clean monoclinic HfO₂(-111) surface, C atom (in C5HF6O2; bonded to 3 F and C; C-F 1.32 to 1.38 Å, C-C 1.53 Å) of reacted hexafluoroacetylacetone (enol) (split into C5HF6O2 (on Hf) and H (on O)), coverage 0.76 per nm²
functional: r²SCAN+rVV10
remark: other products may be lower
height above the adsorbate-free surface's top heavy atom: 2.2 Å

bare (110)-oriented molybdenum surface, N atom (in C8H24N4Ta; bonded to 2 C and Ta, and to Mo of the surface; N-C 1.46 to 1.47 Å, N-Ta 2.15 Å, N-surface Mo 2.27 Å) of reacted Ta(NMe2)5 (split into C8H24N4Ta (on Mo) and C2H6N (on Mo)), coverage 0.89 per nm²
functional: r²SCAN+rVV10
remark: other products may be lower
height above the adsorbate-free surface's top heavy atom: 2.4 Å